Simulation summary

Calculations on monoclinic TaBiBa2O6 [C2/m, No. 12] with r2SCAN yield a ΔH_f of -2.77 eV per atom.
Calculations on monoclinic NaAgAl2(CO3)2(OH)4 [C2/m, No. 12] with r2SCAN yield a ΔH_f of -1.80 eV per atom.
With PBEsol, we obtain for cubic IrLi2Ge [F-43m, No. 216] a ΔH_f of -0.43 eV per atom.
Calculations on MoIn26P27 [F-43m] with r2SCAN+rVV10 yield a ΔH_f of -0.31 eV per atom.
With PBEsol, we obtain for Cs3BiS4 [Pnma] a ΔH_f of -0.86 eV per atom.
Calculations on monoclinic Si9O4N6 [Cm, No. 8] with r2SCAN yield a ΔH_f of -1.62 eV per atom.
Calculations on orthorhombic CdTe [Ima2, No. 46] with r2SCAN+rVV10 yield a ΔH_f of -0.43 eV per atom. In experiments on CdTe (F-43m), the formation enthalpy is -92 kJ/mol (298 K).
Calculations on trigonal Sc11AcTe12 [P-31m, No. 162] (no spin) with r2SCAN+rVV10 yield a ΔH_f of -1.34 eV per atom.
Calculations on trigonal InKSb [P-3m1, No. 164] with r2SCAN+rVV10 yield a ΔH_f of -0.33 eV per atom.
Calculations on SbSCl [R3m] with r2SCAN+rVV10 yield a ΔH_f of -0.58 eV per atom.
Calculations on KNaTa2O6 [R3m] with r2SCAN yield a ΔH_f of -2.90 eV per atom.
Calculations on monoclinic NbSc4C4 [C2/m, No. 12] with r2SCAN yield a ΔH_f of -0.67 eV per atom.
Calculations on Ag37Bi2 [C2/m] with r2SCAN yield a ΔH_f of 0.03 eV per atom.
With r2SCAN, we obtain for cubic NiCo2Si [F-43m, No. 216] a ΔH_f of -0.22 eV per atom.
With r2SCAN, we obtain for orthorhombic Pd2BaSe3 [P2_12_12_1, No. 19] a ΔH_f of -1.01 eV per atom.
With HSE06, we obtain for triclinic ReTa3Bi12O28 [P1, No. 1] a ΔH_f of -1.61 eV per atom.
With r2SCAN+rVV10, we obtain for rhombohedral BiSr2Li3 [R-3m, No. 166] a ΔH_f of -0.36 eV per atom.
Calculations on rhombohedral PbSrSe2 [R-3m, No. 166] with r2SCAN+rVV10 yield a ΔH_f of -1.51 eV per atom.
With r2SCAN+rVV10, we obtain for cubic Mn2Sr2OF6 [Fd-3m, No. 227] a ΔH_f of -3.33 eV per atom.
Calculations on Mn12BP23 [P1] with r2SCAN yield a ΔH_f of -0.34 eV per atom.
With r2SCAN+rVV10, we obtain for orthorhombic NaGe3P3 [Pnma, No. 62] a ΔH_f of -0.16 eV per atom.
Calculations on Y4TeS5 [C2] with r2SCAN+rVV10 yield a ΔH_f of -2.23 eV per atom.
Calculations on monoclinic MoTeO6 [C2/c, No. 15] with r2SCAN+U yield a ΔH_f of -1.45 eV per atom.
With HSE06+D3, we obtain for monoclinic TlGaO4H2 [P2_1/m, No. 11] a ΔH_f of -1.22 eV per atom.
With r2SCANh, we obtain for triclinic RuSn7Ga16O40 [P1, No. 1] a ΔH_f of -1.90 eV per atom.
Calculations on monoclinic Cr6C5 [C2/m, No. 12] with r2SCAN yield a ΔH_f of 0.03 eV per atom.
Calculations on H2SiCO [Pnma] with r2SCAN+rVV10 yield a ΔH_f of -1.07 eV per atom.
Calculations on tetragonal BeAg2SiO4 [I-42d, No. 122] with r2SCAN yield a ΔH_f of -1.86 eV per atom.
Calculations on Sc4C2SbF2 [P63/mmc] with r2SCAN yield a ΔH_f of -1.88 eV per atom.
Calculations on trigonal AlMn3BiBaO7 [P31c, No. 159] with HSE06 yield a ΔH_f of -2.15 eV per atom.
Calculations on Zr2VW2ReO16 [P1] with r2SCAN+rVV10 yield a ΔH_f of -2.60 eV per atom.
With r2SCAN, we obtain for tetragonal SnW3 [P4/nmm, No. 129] a ΔH_f of 0.25 eV per atom.